DFT results

Compound; Case; Functional; Remark; A_iso(⁵¹V) [MHz]; Vanadium-51 axial hyperfine parameter b (with A∥ = a + 2b) [MHz]
AsGa; vanadium on the Ga site, charge 0, spin 1, about Td symmetry, nucleus: V with 4 As at 2.47 Å, part of the defect and with the most spin; r²SCAN on HSE06 geometries; "transition-metal guests' couplings missed their lab check; the orbital term is left out, and may be large"; 16.7; 0.00